First-principles data

Calculations on LuCoGeO5 (space group Pbam) with r²SCAN yield a density of 7.80 g/cm³, an energy above competing phases of 13 meV/atom and a cohesive energy of 5.74 eV/atom.
With r²SCAN, we obtain for Mn$_2$Sr$_3$O$_8$ (space group No. 166) a density of 4.67 g/cm³, an energy above competing phases of -30 meV/atom and a cohesive energy of 5.20 eV/atom.
Calculations on Pb$_2$Cu$_5$Ni$_{10}$V$_3$ (space group No. 25) with r²SCAN yield a density of 9.30 g/cm³, an energy above competing phases of 58 meV/atom, a cohesive energy of 4.36 eV/atom and a states at Fermi level of 0.57 per eV per atom.
Calculations on PtTi$_3$C$_2$ (space group No. 194) with r²SCAN yield a density of 8.27 g/cm³, a cohesive energy of 6.79 eV/atom and a states at Fermi level of 0.58 per eV per atom.
With GGA-PBEsol, we obtain for Ca3Sc4O9 (space group C2/m) a density of 3.86 g/cm³ and an energy above competing phases of 27 meV/atom.
Experimentally, AlO2H (phase not stated) has a density of 3.01 g/cm³. Calculations on AlO$_2$H (space group No. 12) with r²SCAN yield a density of 3.28 g/cm³, an energy above competing phases of 44 meV/atom and a cohesive energy of 5.36 eV/atom.
With r2SCAN+rVV10, we obtain for Cu2ReCl6 (space group P21/c) a density of 4.55 g/cm³, an energy above competing phases of 32 meV/atom and a cohesive energy of 3.47 eV/atom.
Calculations on Pd$_2$Ag$_2$O$_7$ (space group No. 74) with r²SCAN yield a density of 7.23 g/cm³, an energy above competing phases of 114 meV/atom, a cohesive energy of 3.30 eV/atom and a states at Fermi level of 0.39 per eV per atom.
With r2SCAN+rVV10, we obtain for LiLaMo6Se6S2 (space group P1) a density of 6.62 g/cm³, an energy above competing phases of 20 meV/atom and a cohesive energy of 5.01 eV/atom.
With r²SCAN, we obtain for ZrBaKSbO$_6$ (space group No. 123) a density of 5.85 g/cm³ and a cohesive energy of 5.52 eV/atom.
With r²SCAN, we obtain for Zr$_8$C$_7$Sb$_2$ (space group No. 164) a density of 6.57 g/cm³, an energy above competing phases of 15 meV/atom, a cohesive energy of 7.04 eV/atom and a states at Fermi level of 0.18 per eV per atom.
Calculations on SnGaInZnAs$_2$P$_2$ (space group No. 1) with r2SCAN+rVV10 yield a density of 5.08 g/cm³, an energy above competing phases of 17 meV/atom and a cohesive energy of 3.33 eV/atom.
Calculations on Cu$_2$Pt$_{21}$Ti$_3$Mg$_2$ (space group No. 166) with r²SCAN yield a density of 17.62 g/cm³, an energy above competing phases of 19 meV/atom, a cohesive energy of 5.80 eV/atom and a states at Fermi level of 0.78 per eV per atom.
With r2SCAN+rVV10, we obtain for Cd$_7$B$_2$F$_8$S$_6$ (space group No. 81) a density of 4.34 g/cm³, an energy above competing phases of 88 meV/atom and a cohesive energy of 3.81 eV/atom.
With HSEsol, we obtain for ordered Mg$_{0.9375}$Zn$_{0.0625}$GeSb$_{1.9375}$P$_{0.0625}$ (space group No. 1) a density of 4.66 g/cm³ and an energy above competing phases of 97 meV/atom.
With r²SCAN, we obtain for WNaO$_3$ (space group No. 221) a density of 7.27 g/cm³, a cohesive energy of 5.80 eV/atom and a states at Fermi level of 0.192 per eV per atom.
With r2SCAN+rVV10, we obtain for Ga$_2$MgS$_4$ (space group No. 121) a density of 3.21 g/cm³ and a cohesive energy of 3.94 eV/atom.
Calculations on ScCsSe$_2$ (space group No. 166) with r2SCAN+rVV10 yield a density of 4.85 g/cm³, an energy above competing phases of -28 meV/atom and a cohesive energy of 4.46 eV/atom.
When Ag0.5Al2.5S4 (alloy, spinel, Fd-3m) is measured, the density is 3.26 g/cm³ (X-ray density). With r2SCAN+rVV10, we obtain for AgAl5S8 (space group Pmma) a density of 3.23 g/cm³, an energy above competing phases of -6 meV/atom and a cohesive energy of 4.48 eV/atom.
Calculations on InPd$_2$Li$_2$ (space group No. 164) with r2SCAN+rVV10 yield a density of 6.28 g/cm³, an energy above competing phases of 154 meV/atom, a cohesive energy of 3.33 eV/atom and a states at Fermi level of 0.36 per eV per atom.
Calculations on Mo$_3$La$_4$O$_{12}$ (space group No. 2) with r2SCAN+U yield a density of 6.93 g/cm³ and an energy above competing phases of 34 meV/atom.
Calculations on Ru$_2$ZrMg (space group No. 225) with r²SCAN yield a density of 8.24 g/cm³, a cohesive energy of 5.32 eV/atom and a states at Fermi level of 0.844 per eV per atom.
Calculations on PtIrKGeAs (space group No. 44) with r²SCAN yield a density of 8.66 g/cm³, an energy above competing phases of 53 meV/atom, a cohesive energy of 4.56 eV/atom and a states at Fermi level of 0.27 per eV per atom.
Experiment gives MnB2 (hexagonal, P6/mmm) a density of 5.3 g/cm³ (298 K). With r²SCAN, we obtain for ReB2-type MnB2 (space group P63/mmc) a density of 5.53 g/cm³, an energy above competing phases of 107 meV/atom, a cohesive energy of 5.44 eV/atom and a states at Fermi level of 0.23 per eV per atom.